Simulation summary

## perovskite SrTiO3:Bi,Sc (2 Bi_Sr + 2 Sc_Ti per 8 f.u.), single SQS, unstressed, space group Cc (No. 9), a ≤ b ≤ c (pseudocubic), single-domain, T = 0 K, strain held fixed
DFT (PBEsol) results
remark: the same calculation in r2SCAN+rVV10 missed its lab check; the cell is polar, so this may be a frozen ferroelectric's response; omits the quantum motion that keeps real SrTiO3 non-polar
mean static permittivity: 56.6
static permittivity along a: 83.3
static permittivity along b: 43.2
static permittivity along c: 43.2

## (001) TiO2/ZrO2 SL (anatase), 5 and 1 cation planes in turn, stress-free, space group C2221, the ideal anatase cell's axes a ≤ b, single domain at 0 K and fixed strain
DFT-LDA results
remark: the same calculation in r2SCAN+rVV10 missed its lab check; functionals disagree on whether it's polar
mean static permittivity: 78.8
static permittivity normal to the layers: 22.4
static permittivity along a: 107
static permittivity along b: 107
static permittivity along c: 22.4